crystal	symmetry	functional	remark	ΔHf [eV atom⁻¹]
orthorhombic Au6GaSb	Pmm2, orthorhombic	PBE+D3(BJ)	doubtful: it includes the strain energy of another functional's geometry	0.00
hexagonal WSnS3Te	P-6m2, hexagonal	optB88-vdW	doubtful: it includes the strain energy of another functional's geometry	-0.39
monoclinic HgZn7S6Se2	Cm, monoclinic	DFT (PBE)	-	-0.69
InAlAsSb	P3m1	SCAN	doubtful: it includes the strain energy of another functional's geometry	-0.28
Si2CGe	P3m1	DFT (PBE)	-	0.39
orthorhombic LiAuCu	Imma, orthorhombic	DFT (PBE)	-	-0.27
Zr3S4Se2	P-3m1	optB88-vdW	-	-1.68
cubic Ti2CrPt	Fm-3m, cubic	r2SCAN meta-GGA	-	-0.52
Ge4S2SeTe	Pm	PET-OMat-S (machine-learned potential)	doubtful: it includes the strain energy of another functional's geometry	-0.18
monoclinic WGeSi2O8	Pm, monoclinic	DFT (PBE)	-	-2.12
monoclinic SnHg3Se2Te2	C2/m, monoclinic	DFT (PBEsol)	-	-0.17
trigonal TiMoSSe3	P3m1, trigonal	DFT-LDA	doubtful: it includes the strain energy of another functional's geometry	-0.93